Simulation summary

Compound; Symmetry; Functional; Total magnetic moment per atom [μB per atom]
tetragonal ZrV4Ru5; P4/mmm; DFT (r2SCAN); 0.00
monoclinic Ca4FeAl5Si6O24(OH)2; Pm; r2SCAN+U; 0.00
rhombohedral Fr2LiCr3F12; R-3m; r2SCAN+U; 0.50
orthorhombic K2MnSe2; Ibam; r2SCAN+rVV10; 0.00
double perovskite Gd2ZnTiO6; -; DFT (r2SCAN); 0.00
monoclinic Y8ZnC4; C2/m; DFT (r2SCAN); 0.09
rhombohedral Ac2MnPuS6; R-3; DFT (r2SCAN); 0.90
triclinic C17H14CoN2O4; P-1; r2SCAN+rVV10; 0.08
monoclinic K2NpSbSe4; P2/m; r2SCAN+rVV10; 0.50
Sr3MnSnO7; I4mm; r2SCAN+U; 0.00
monoclinic Y2Co2In3; C2/m; DFT (r2SCAN); 0.00
monoclinic Cu2ZnB2O6; P2_1/c; r2SCAN+U; 0.00
Li2Tl3NpSe6; C2/m; r2SCAN+rVV10; 0.00
triclinic CuV6O15; P1; r2SCAN+U; 0.05
monoclinic Na2MnFe2(PO4)3; C2/c; r2SCAN+U; 0.00
orthorhombic NiScInTe3; Cmcm; r2SCAN+rVV10; 0.00
monoclinic V2O4(OH); C2/m; r2SCAN+U; 0.12
monoclinic Cs3Pa2UAs6; C2/m; r2SCAN+rVV10; 0.00
tetragonal Rb2EuF4; I4/mmm; DFT (r2SCAN); 0.99
monoclinic MnCu2Zn6; C2/m; DFT (r2SCAN); 0.00
Ba2SnVO6; I4/mmm; r2SCAN+U; 0.00
trigonal NaTlMnI6; P312; r2SCAN+U+rVV10; 0.00
orthorhombic Ni5Pt6Sb; Immm; DFT (r2SCAN); 0.47
hexagonal ZnMn3N2; P6_3/mmc; DFT (r2SCAN); 0.00